{"formula": "Hg2SnSiP4", "sg": "I-4", "xc": "r2SCAN with spin-orbit coupling", "r²SCAN valence-band split-off gap Δso [eV]": 0.095, "r2SCAN spin splitting at the valence band maximum [meV]": 0.000, "r2SCAN k-linear spin-splitting coefficient at the VBM [eV Å]": 0.11, "relative weight of the Rashba component in the r2SCAN valence-band-edge spin texture [%]": 0.00, "fraction of the valence-band-edge spin texture along a single axis (r2SCAN) [%]": 50}
{"formula": "stannite Cu2CdSiTe4", "xc": "r2SCAN with spin-orbit coupling", "r²SCAN valence-band split-off gap Δso [eV]": 0.482, "r2SCAN spin splitting at the valence band maximum [meV]": 0.000, "r2SCAN k-linear spin-splitting coefficient at the VBM [eV Å]": 0.11, "relative weight of the Rashba component in the r2SCAN valence-band-edge spin texture [%]": 0.00, "CB-edge spin splitting Δc from r2SCAN [meV]": 0.000}